1. hexagonal ZnNi3CaGe in P-62m, hexagonal: DFT-r2SCAN density 6.67 g/cm³, cohesive energy 3.93 eV/atom, states at Fermi level 0.372 per eV per atom
2. hexagonal BeIrHf in P-62m, hexagonal: DFT-PBEsol density 15.18 g/cm³, states at Fermi level 0.47 per eV per atom